First-principles data

S₃O₈ in P1, No. 1, gap: G0W0 by the Bethe-Salpeter equation (on r2SCAN's bands, from G0W0's gap) → calculated energy of the lowest optically active exciton (with Eg from G0W0) 5.59 eV